[WC] 4H-SiC (space group P63mc): hole mass (harmonic mean over directions) = 0.620 m_e; vs observed: hole mass 1 m_e (4H, density-of-states)
[DFT (PBEsol)] rhombohedral BaTiO3 (space group R3m), +1.6% biaxial strain in the (10-10) plane (remark: doubtful): hole mass (harmonic mean over directions) = 1.487 m_e
[PW91] aluminum nitride (AlN), +1% biaxial strain in the (10-10) plane, other dimensions held: hole mass (harmonic mean over directions) = 0.649 m_e, energy relative to the unstrained cell = 2.829 meV/atom, mean in-plane stress, positive in tension = 4.501 GPa
[WC] ordered Sc0.25Al0.75N (space group P3m1, No. 156), at 16 GPa: hole mass (harmonic mean over directions) = 1.211 m_e
[DFT (PBE)] ordered Ge0.3Si0.7 (space group Cm, No. 8), -0.8% uniaxial strain along [010]: hole mass (harmonic mean over directions) = 0.174 m_e, energy relative to the unstrained cell = 0.607 meV/atom, uniaxial stress, positive in tension = -1.161 GPa
[DFT (PBE)] Y2TiSiO7 (space group Cm) (remark: doubtful): hole mass (harmonic mean over directions) = 3.605 m_e
[DFT (PBEsol)] Cs2HfS3 (space group P2_1/m, No. 11), -1.5% uniaxial strain along [001] (remark: doubtful): hole mass (harmonic mean over directions) = 0.812 m_e
[rev-vdW-DF2] Sn7MgO8 (space group R3m, No. 160): hole mass (harmonic mean over directions) = 1.990 m_e
[DFT-LDA] In2Al2PAs3 (space group R3m, No. 160): hole mass (harmonic mean over directions) = 0.132 m_e
[DFT (PBEsol)] rutile TiO2 (space group P42/mnm): hole mass (harmonic mean over directions) = 3.497 m_e; vs observed: TiO2 (anatase, I41/amd): hole mass 0.8 m_e
[DFT (PBEsol)] Ga4SiO8 (space group C2/m), at 1.5 GPa (remark: doubtful): hole mass (harmonic mean over directions) = 3.969 m_e
[DFT (PBE)] ordered Ge2.5Sn0.5N4 (space group R-3m, No. 166) (remark: doubtful): hole mass (harmonic mean over directions) = 0.837 m_e
[r2SCAN+D3(BJ)] HfZr2S6 (space group P-3m1, No. 164), +1.5% shear strain between [1-100] and [11-20]: hole mass (harmonic mean over directions) = 0.785 m_e, energy relative to the unstrained cell = 0.936 meV/atom, shear stress = 0.892 GPa
[r2SCAN+rVV10] Sc6GaN7 (space group C2/m, No. 12): hole mass (harmonic mean over directions) = 0.415 m_e
[DFT (r2SCAN)] Ba6SiGeO10 (space group I-42m), -0.5% biaxial strain in the (110) plane (remark: doubtful): hole mass (harmonic mean over directions) = 1.225 m_e
[DFT (PBEsol)] SrC2N2Se2 (space group C2/c, No. 15), -1.2% uniaxial strain along [001] (remark: doubtful): hole mass (harmonic mean over directions) = 2.101 m_e